Calculated properties

Q: What does AM05 give for Ti₄Mo₃Ir (Pmmm)?
A: The mean atomic volume is 15.0 Å³ per atom.

Q: What does HSE give for LaRuBN (P4/nmm)?
A: The density of states within about 0.2 eV of the Fermi energy is 0.327 states/eV per atom.